First-principles data

Compound	Symmetry	Method	Minimum Ga–O interatomic distance [Å]	Minimum Te–O interatomic distance [Å]	Minimum Na–O interatomic distance [Å]
NaGaTeO₅	C2/c	r2SCAN	1.83	1.91	2.33